First-principles data

crystal; symmetry; method; result
Cs2NaCrH6; P-3m1, trigonal; r2SCAN; average spin moment per Cr atom including induced moments 3 Bohr magnetons
CsNbS6; Cc, monoclinic; r2SCAN+rVV10; electron effective mass 3.80 m0
La2Au3ZnGa4; P-4m2, tetragonal; r2SCAN; "La 5d partial density of states at the Fermi level per eV per La atom 0.75; La 4f partial density of states at the Fermi level per eV per La atom 0.097; Au 5d partial density of states at the Fermi level per eV per Au atom 0.095; Zn 3d partial density of states at the Fermi level per eV per Zn atom 0.011; Ga 4s partial density of states at the Fermi level per eV per Ga atom 0.038; Ga 4p partial density of states at the Fermi level per eV per Ga atom 0.38"
Cd5O4(OH)2; P-3m1, trigonal; r2SCAN + spin-orbit coupling; "spin splitting ΔE_VB 0.00 meV; valence-band spin-splitting coefficient α 0.00 eV Å; SOC-induced conduction-band spin splitting 0.00 meV; coefficient α of the linear-in-k spin splitting in the conduction band 0.00 eV Å"
RhNbO4; P2/c, monoclinic; r2SCAN; "electron DOS effective mass 0.98 m0; electron effective density of states (Nc) at 300 K 2.4e+19 per cm³; energy separation to the next conduction band 0.16 eV; effective mass of a hole (m*_h) 1.7 m0; effective hole mass for density of states calculations 2.5 m0; valence band effective density of states N_v at 300 K 9.8e+19 per cm³"
Mg4ZnSe5; R3m; r2SCAN+rVV10; electron effective mass 0.21 m0
Mg7Mn5O12; P3m1; r2SCAN+U; volume per atom 10.0 Å^3/atom
CeGdO2I2; P4mm; r2SCAN+rVV10; computed E_g 0.72 eV